Simulation summary

crystal & space group & system & functional & remark & result \\
\hline
In7N2PAs4 & Imm2 & neutral P interstitial, 28-atom cell & AM05 & doubtful: the moment doesn't fit the electron count, so bands are partly filled on this k-mesh & total spin moment m$_{s}$ of the cell 0.876 μ_B; largest on-site spin moment 0.438 μ_B \\
BrRhTe & No. 156 & rhodium-site manganese ($\mathrm{Mn_{Rh}}$), 1 out of 9 & BEEF-vdW & - & total spin moment m$_{s}$ of the cell 4 μ_B; largest on-site spin moment 3.995 μ_B \\
MnFe2Rh9 & P4/mmm & neutral Rh vacancy (site 1 of 4), 48-atom cell & r2SCAN+rVV10 & not the ground state; doubtful & total spin moment m$_{s}$ of the cell 47.69 μ_B \\
trirutile-type lithium hexafluorotitanate & - & fluorine-site oxygen ($\mathrm{O_{F}}$) (site 1 of 2), x_O = 8.33% & vdW-DF-cx & - & total spin moment m$_{s}$ of the cell 1 μ_B; largest on-site spin moment 0.913 μ_B \\
Ba$_{2}$LaNbO$_{6}$ & No. 12 & niobium-site manganese ($\mathrm{Mn_{Nb}}$), 1 out of 4 & DFT-PBEsol & - & total spin moment m$_{s}$ of the cell 2 μ_B; largest on-site spin moment 1.815 μ_B \\
NaHf2VF11 & C2/m & neutral F vacancy (site 5 of 5), 30-atom cell & DFT-PBEsol & - & total spin moment m$_{s}$ of the cell 7 μ_B; largest on-site spin moment 2.475 μ_B \\
CsI$_{5}$Rb$_{4}$ & No. 166 & rubidium-site strontium ($\mathrm{Sr_{Rb}}$) (site 2 of 2), 1 out of 12 & DFT (LDA) & doubtful & total spin moment m$_{s}$ of the cell 0.476 μ_B; largest on-site spin moment 0.034 μ_B \\
Ba$_{3}$MoO$_{9}$Y$_{2}$ & No. 164 & neutral vacancy on the oxygen sublattice ($\mathrm{V_{O}}$) (6-fold site), cell size N$_{atoms}$ = 30 & r2SCAN+rVV10 & - & total spin moment m$_{s}$ of the cell 2 μ_B; largest on-site spin moment 0.410 μ_B \\
CaF$_{5}$Pd & No. 15 & fluorine-site oxygen ($\mathrm{O_{F}}$) (site 1 of 3), x_O = 10% & DFT (LDA) & - & total spin moment m$_{s}$ of the cell 1 μ_B; largest on-site spin moment 0.589 μ_B \\
Hf$_{2}$N$_{4}$Zr & No. 63 & neutral vacancy on the nitrogen sublattice ($\mathrm{V_{N}}$) (next to 3 Hf and 2 Zr), cell size N$_{atoms}$ = 42 & SCAN+rVV10 & doubtful & total spin moment m$_{s}$ of the cell 0.058 μ_B; largest on-site spin moment 0.005 μ_B \\
Ca2H3Br & P-3m1 & neutral Br vacancy, 54-atom cell & DFT (LDA) & - & total spin moment m$_{s}$ of the cell 1 μ_B; largest on-site spin moment 0.090 μ_B \\
In6NP5 & Pmm2 & neutral N interstitial, 24-atom cell & SCAN+rVV10 & doubtful: the moment doesn't fit the electron count, so bands are partly filled on this k-mesh & total spin moment m$_{s}$ of the cell 1.113 μ_B; largest on-site spin moment 0.322 μ_B \\
RhScZn$_{4}$ & No. 216 & scandium-site tungsten ($\mathrm{W_{Sc}}$), 1 out of 4 & mBEEF & - & total spin moment m$_{s}$ of the cell 3 μ_B; largest on-site spin moment 1.583 μ_B \\
Al$_{4}$B$_{3}$GaN$_{8}$ & No. 8 & neutral vacancy on the nitrogen sublattice ($\mathrm{V_{N}}$) (site 5 of 8), cell size N$_{atoms}$ = 48 & HLE17 & - & total spin moment m$_{s}$ of the cell 1.004 μ_B; largest on-site spin moment 0.137 μ_B \\
fergusonite YNbO4 & C2/c & Mo substituting for Y, 1 in 4 & DFT-PBEsol & - & total spin moment m$_{s}$ of the cell 3 μ_B \\
BGa$_{2}$P$_{3}$ & No. 156 & neutral vacancy on the gallium sublattice ($\mathrm{V_{Ga}}$) (site 4 of 4), cell size N$_{atoms}$ = 48 & PBEsol+SOC & doubtful & total spin moment m$_{s}$ of the cell 0.988 μ_B \\
O$_{6}$PdSr$_{2}$Te & No. 12 & strontium-site sodium ($\mathrm{Na_{Sr}}$), 1 out of 6 & DFT-PBEsol & doubtful: the moment doesn't fit the electron count, so bands are partly filled on this k-mesh & total spin moment m$_{s}$ of the cell 0.564 μ_B; largest on-site spin moment 0.101 μ_B \\
Ge$_{11}$Si$_{2}$Sn$_{3}$ & No. 156 & neutral vacancy on the tin sublattice ($\mathrm{V_{Sn}}$) (site 2 of 3), cell size N$_{atoms}$ = 48 & DFT-PBEsol & doubtful & total spin moment m$_{s}$ of the cell 0.215 μ_B; largest on-site spin moment 0.025 μ_B \\
rock-salt GaN & Fm-3m & Mo substituting for Ga, 1 in 27 & r2SCAN+D3(BJ) & - & total spin moment m$_{s}$ of the cell 3 μ_B; largest on-site spin moment 1.905 μ_B \\
double perovskite Sr2AlTaO6 & Fm-3m & Zn substituting for Ta, 1 in 4 & N12 & doubtful & total spin moment m$_{s}$ of the cell 3.001 μ_B \\
CaCoC2O6 & R-3 & S substituting for O, 1 in 24 & r2SCAN+rVV10 & - & total spin moment m$_{s}$ of the cell 12 μ_B; largest on-site spin moment 2.681 μ_B \\
Fe$_{2}$Se$_{27}$Zn$_{25}$ & No. 44 & close dopant pair & r2SCAN+rVV10 & - & total spin moment m$_{s}$ of the cell 8 μ_B; largest on-site spin moment 3.441 μ_B \\
beta-KP2SbSe6 & P21 & Ba substituting for K, 1 in 4 & DFT-PBEsol & - & total spin moment m$_{s}$ of the cell 0.999 μ_B; largest on-site spin moment 0.216 μ_B \\
CaBi2ZrO6 & R3 & Sn substituting for Bi (site 2 of 2), 1 in 8 & SOGGA & - & total spin moment m$_{s}$ of the cell 0.998 μ_B; largest on-site spin moment 0.323 μ_B \\
M'-type lutetium tantalate & - & lutetium-site hafnium ($\mathrm{Hf_{Lu}}$), 1 out of 4 & DFT-PBEsol & - & total spin moment m$_{s}$ of the cell 0.992 μ_B \\
L10 CoPt & - & cobalt-site silicon ($\mathrm{Si_{Co}}$), 1 out of 16 & HISS & doubtful & total spin moment m$_{s}$ of the cell 37.61 μ_B \\
AgBi$_{3}$Br$_{2}$O$_{4}$ & No. 38 & bismuth-site tin ($\mathrm{Sn_{Bi}}$) (site 2 of 3), 1 out of 9 & r2SCAN+rVV10 & - & total spin moment m$_{s}$ of the cell 1 μ_B; largest on-site spin moment 0.176 μ_B \\
Ge$_{9}$SiSn$_{2}$ & No. 156 & germanium-site indium ($\mathrm{In_{Ge}}$) (site 7 of 9), 1 out of 36 & r2SCAN+rVV10 & doubtful & total spin moment m$_{s}$ of the cell 0.000 μ_B; largest on-site spin moment 0.000 μ_B \\
Sr$_{2}$V$_{2}$O$_{7}$ (strontium pyrovanadate) & No. 2 & neutral vacancy on the oxygen sublattice ($\mathrm{v_{O}}$) (site 1 of 7), cell size N$_{atoms}$ = 44 & r2SCAN+D3(BJ) & - & total spin moment m$_{s}$ of the cell 2 μ_B; largest on-site spin moment 0.692 μ_B \\
kesterite-type Cu$_{2}$GeTe$_{4}$Zn & - & copper-site niobium ($\mathrm{Nb_{Cu}}$) (site 2 of 2), 1 out of 8 & SCAN+rVV10 & doubtful: the moment doesn't fit the electron count, so bands are partly filled on this k-mesh & total spin moment m$_{s}$ of the cell 0.763 μ_B; largest on-site spin moment 1.052 μ_B \\
MgZn7O8 & C2 & neutral Zn vacancy (site 4 of 4), 32-atom cell & DFT-PBEsol & doubtful: the moment doesn't fit the electron count, so bands are partly filled on this k-mesh & total spin moment m$_{s}$ of the cell 1.804 μ_B; largest on-site spin moment 0.237 μ_B \\
CrGaSe$_{3}$ & No. 2 & gallium-site germanium ($\mathrm{Ge_{Ga}}$), 1 out of 6 & DFT-r2SCAN & - & total spin moment m$_{s}$ of the cell 17 μ_B; largest on-site spin moment 3.046 μ_B \\